an unsupported (001) nanosheet comprising 6 cationic layers of m-HfO2 (P21/c) (2×1 cell, bare, doped with 2 N for O and 1 O vacancy per 53 Å² cell, dopants in the second cation layer) was studied in r²SCAN+rVV10 (remark: not checked against measurements), where its mean bond-vector change far from the dopant atoms equals 0.03 Å.